Within GGA-PBEsol, GeSi3Ti3Zr [Pm, monoclinic] (-0.8% biaxial strain in the (001) plane) is found to have an average DOS within approximately ±0.2 eV of the Fermi level of 0.296 states/eV per atom, a total energy per atom referenced to zero strain of 1.801 meV per atom and a mean biaxial stress (tension positive) of -2.219 GPa.
Within PET-OMat-S (machine-learned potential), Cd3Mg3SeTe5 [Cm, monoclinic] (remark: without LO-TO splitting) is found to have a highest phonon wavenumber at q = 0 (without LO–TO splitting) of 272 cm-1.
Within revTPSS, Zn7Se2Te5 [R3m] is found to have an electron effective mass of 0.10 mₑ.
Within GGA-PBEsol, zinc metasilicate (ZnSiO3) [Ibam, orthorhombic] (+1% biaxial strain in the (100) plane) is found to have an orientationally averaged effective hole mass (harmonic average) of 1.583 mₑ, a total energy per atom referenced to zero strain of 1.369 meV per atom and a mean biaxial stress (tension positive) of 1.631 GPa.
Within MACE-MPA-0 (machine-learned potential), cadmium zinc sulfide (CdZnS2) [Cm, monoclinic] is found to have a V/N of 23.1 Å^3/atom.
Within GGA-PBEsol, B3Ga2N4P [Imm2, orthorhombic] is found to have a heat of formation of -0.52 eV/atom.
Within GGA-PBEsol, a sheet of Sb2Se2Te is found to have an electron affinity χ of 4.68 eV.
Within HSE06@PBE, magnesium cadmium oxide (Mg3CdO4) [Pm-3m, cubic] (+2% biaxial strain in the (001) plane, other dimensions held) is found to have a calculated lowest direct bandgap of 4.391 eV.
sodium chromium oxide (NaCr2O4) [I41/amd, tetragonal] (on the lattice of NaMo2O4) was studied in GGA-PBEsol, where its average nearest-neighbour interatomic distance equals 1.970 angstrom and its mean distance between the chromium site and the 6 closest atoms equals 2.016 angstrom.
strontium titanium ruthenium oxide (Sr2TiRuO6) [P4/mbm, tetragonal] (+2% biaxial strain in the (001) plane, other dimensions held) was studied in SevenNet-l3i5 (machine-learned potential), where its total energy per atom referenced to zero strain equals 10.44 meV per atom and its mean biaxial stress (tension positive) equals 6.516 GPa.
Within r²SCAN, Ni6GaAl [P4/mmm] (at 1.5 GPa) is found to have an average DOS within approximately ±0.2 eV of the Fermi level of 0.575 states/eV per atom, a spin polarisation in the vicinity of the Fermi level of -62.20 % and a largest local magnetic moment (spin contribution) of 0.337 μB.
Within GGA-PBEsol, PtCuAsS2 [Cmc21] (+1.2% uniaxial strain along [010]) (remark: doubtful) is found to have an average DOS within approximately ±0.2 eV of the Fermi level of 0.100 states/eV per atom.